Computed values

crystal & symmetry & system & method & remark & result & measured \\
\hline
Ga$_2$AlAs$_3$ & P31m & - & DFT (LDA) & - & volume 22.2 Å³ per atom & - \\
Cd$_4$SSe$_2$Te & P4mm & - & DFT (PBEsol) & - & bulk modulus 56 GPa & - \\
TaGa & P21/m & - & hybrid DFT (HSE06) & - & density of states within about 0.4 eV of the Fermi level 0.195 states/eV per atom; highest zone-centre vibration of the computed cell 304.7 cm⁻¹ & - \\
Ga4PAsSb2 & Pmm2 & -1.5% uniaxial strain along [010] & DFT (PBEsol) & without LO-TO splitting & top optical phonon 327 cm⁻¹ & - \\
berndtite (SnS$_2$) & P$\bar{3}$m1 & (0001)-plane biaxial strain: -1.5% & r²SCAN+rVV10 & - & volume 22.6 Å³ per atom & - \\
SrRhSi & P4/nmm & - & DFT (r2SCAN) & - & bulk modulus 41 GPa & - \\
Rb$_2$In$_4$IClBr$_4$ & Cmmm & - & DFT (r2SCAN) & doubtful: the cell and its end members may not have kept one structure & energy of mixing from RbIn2ClBr2 and RbIn2IBr2 in the I4/mmm structure 7.762 meV/atom & - \\
Hf$_2$PtPd & Amm2 & - & DFT (PBEsol) & - & bulk modulus 178 GPa & - \\
Y$_2$AlGaO$_6$ & P2$_1$/c & - & DFT (r2SCAN) & - & hole mass (harmonic mean over directions) 1.232 m_e; highest zone-centre vibration of the computed cell 706.2 cm⁻¹; energy of mixing from YGaO3 and YAlO3 in the Pnma structure 3.808 meV/atom & - \\
Sr$_2$CdTeO$_6$ & Fm$\bar{3}$m & - & MACE-MPA-0 (machine-learned potential) & without LO-TO splitting & top optical phonon 736 cm⁻¹ & - \\
CaWO$_4$ & P2/c & +1.6% equibiaxial strain in (100), other strain components zero & DFT (PBEsol) & - & lowest optical phonon at the zone centre (negative if imaginary) 67.59 cm⁻¹; mean electronic relative permittivity 4.168; long-wavelength refractive index (mean over directions) 2.042 & unstrained CaWO4 (I41/a): electronic permittivity 3.4 (in the basal plane); unstrained CaWO4 (scheelite, I41/a): refractive index 1.918 (at 589 nm) \\
CuPt-ordered GaAlAs$_2$ & - & pressurized to 2 GPa & WC & - & calculated band gap 0.92 eV & - \\